Within GGA-PBEsol, ordered CdSi<sub>0.5</sub>Ge<sub>0.5</sub>P<sub>1.5</sub>As<sub>0.5</sub> in P1 (remark: doubtful) is found to have an electron effective mass of 0.10 m0. Within GGA-PBEsol, LiNbO3-type ZnGeO<sub>3</sub> in R3c is found to have an electron effective mass of 0.22 m0. ordered Mo<sub>0.5</sub>W<sub>0.5</sub>SSe in P2/m was studied in rev-vdW-DF2 (remark: doubtful), where its electron effective mass equals 0.66 m0. Within GGA-PBEsol, B5P2AsSb2 in Imm2 is found to have an electron effective mass of 0.39 m0. Within r²SCAN, KRbSn<sub>2</sub>S<sub>2</sub>O in C2/m is found to have an electron effective mass of 0.27 m0. Ga<sub>2</sub>SiO<sub>5</sub> in Cmcm was studied in GGA-PBEsol, where its electron effective mass equals 0.33 m0. Within r²SCAN, Mg2Ge2PSb3 in C2 (remark: doubtful) is found to have an electron effective mass of 0.11 m0. ordered BaN<sub>3</sub>Br<sub>0.5</sub>Cl<sub>0.5</sub> in Pm was studied in GGA-PBEsol, where its electron effective mass equals 1.00 m0.